| compound | space group | case | method | remark | ²⁹Si A-tensor principal component of least magnitude [MHz] | ²⁹Si A-tensor principal component of second-largest magnitude [MHz] | ²⁹Si HF tensor principal value Aii (largest in magnitude) [MHz] |
|---|---|---|---|---|---|---|---|
| diamond cubic silicon | - | Sc in an interstitial position, charge 0, spin 3/2, about Td symmetry, nucleus: Si with 4 Si at 2.32 to 2.35 Å, 4.82 Å from the atom with the most spin, mean of 4 alike | HSE06 | the ground state is unsure; sensitive to the k-mesh; the isotropic part lacks core polarization | -6.33 | -6.97 | -6.97 |
| low quartz (silica) | - | Pt in an interstitial position, charge +1, spin 1/2, about C2 symmetry, nucleus: Si with 4 O at 1.59 to 1.68 Å, 2.92 Å from the atom with the most spin, mean of 2 alike | HSE06 | the isotropic part lacks core polarization | 0.34 | 1.53 | 1.88 |
| 3C-silicon carbide | - | missing C atom neighboring a missing C atom, 3C polytype, charge +1, spin 1/2, about Cs symmetry, nucleus: Si with 4 C at 1.88 to 1.90 Å, 3.06 Å from the atom with the most spin, mean of 2 alike | HSE06 | the isotropic part lacks core polarization | -6.69 | -6.85 | -10.4 |
| zinc-blende Si0.5Ge0.5 | F-43m, no. 216 | F in an interstitial position, an ordered alloy, charge 0, spin 1/2, about Cs symmetry, nucleus: Si with 4 Ge at 2.40 to 2.41 Å, 5.99 Å from the atom with the most spin, mean of 6 alike | HSE06 | this charge is never the stable one; the isotropic part lacks core polarization | -10.2 | -10.6 | -12.0 |